crystal & symmetry & method & result \\
\hline
tetragonal BaY2MnS5 & I4/mcm & r2SCAN & rms displacement along one axis at 298 K (Ba) 0.107 Å; rms displacement along one axis at 298 K (Y) 0.093 Å; rms displacement along one axis at 298 K (Mn) 0.095 Å; rms displacement along one axis at 298 K (S) 0.107 Å \\
tetragonal ZrVSi & P4/nmm & r2SCAN & rms displacement along one axis at 298 K (Zr) 0.060 Å; rms displacement along one axis at 298 K (V) 0.065 Å; rms displacement along one axis at 298 K (Si) 0.066 Å \\
rhombohedral MnIn4SnS8 & R3m & r2SCAN & rms displacement along one axis at 298 K (Mn) 0.113 Å; rms displacement along one axis at 298 K (In) 0.112 Å; rms displacement along one axis at 298 K (Sn) 0.103 Å; rms displacement along one axis at 298 K (S) 0.105 Å \\
tetragonal Na2PdH4 & I4/mmm & r2SCAN & rms displacement along one axis at 298 K (Na) 0.150 Å; rms displacement along one axis at 298 K (Pd) 0.121 Å; rms displacement along one axis at 298 K (H) 0.195 Å \\
ScCo2Sn & Fm-3m & r2SCAN & rms displacement along one axis at 298 K (Sc) 0.065 Å; rms displacement along one axis at 298 K (Co) 0.072 Å; rms displacement along one axis at 298 K (Sn) 0.063 Å \\
aluminate sodalite Cd4Al6O12S & - & r2SCAN & rms displacement along one axis at 298 K (Cd) 0.093 Å; rms displacement along one axis at 298 K (Al) 0.077 Å; rms displacement along one axis at 298 K (O) 0.097 Å; rms displacement along one axis at 298 K (S) 0.093 Å \\
Sr2MnHfSe5 & Cmc21 & r2SCAN+rVV10 & rms displacement along one axis at 298 K (Sr) 0.121 Å; rms displacement along one axis at 298 K (Mn) 0.126 Å; rms displacement along one axis at 298 K (Hf) 0.103 Å; rms displacement along one axis at 298 K (Se) 0.105 Å \\
monoclinic Mg2CoTa2O8 & C2/c & r2SCAN+U & rms displacement along one axis at 298 K (Mg) 0.076 Å; rms displacement along one axis at 298 K (Co) 0.074 Å; rms displacement along one axis at 298 K (Ta) 0.060 Å; rms displacement along one axis at 298 K (O) 0.076 Å \\
α-GaPO4 & P3121 & r2SCAN & rms displacement along one axis at 298 K (Ga) 0.088 Å; rms displacement along one axis at 298 K (P) 0.085 Å; rms displacement along one axis at 298 K (O) 0.114 Å \\
Li2MnSiO4 & Pc & r2SCAN+U & rms displacement along one axis at 298 K (Li) 0.106 Å; rms displacement along one axis at 298 K (Mn) 0.088 Å; rms displacement along one axis at 298 K (Si) 0.072 Å; rms displacement along one axis at 298 K (O) 0.088 Å \\
rhombohedral MgSnF6 & R-3 & r2SCAN & rms displacement along one axis at 298 K (Mg) 0.088 Å; rms displacement along one axis at 298 K (Sn) 0.079 Å; rms displacement along one axis at 298 K (F) 0.116 Å \\
double perovskite Y2NiMnO6 & - & r2SCAN+U & rms displacement along one axis at 298 K (Y) 0.065 Å; rms displacement along one axis at 298 K (Ni) 0.061 Å; rms displacement along one axis at 298 K (Mn) 0.053 Å; rms displacement along one axis at 298 K (O) 0.072 Å \\